Simulation summary

We ran r²SCAN+rVV10 on the band of the O-H stretch of weakly hydrogen-bonded OH bonded to Si (the lower in wavenumber of 2 such; one mode per cell) at the reacting site before the step O-H* + Hf(NEt2)4 → O-Hf(NEt2)3* + HNEt2 on α-cristobalite SiO₂(101) with a single-silanol density of 4.9 nm⁻² (computational cell 1.6 nm² in area) (remark: not checked against measurements) and found that its infrared intensity (per cell, field normal to the surface) is 18 km/mol.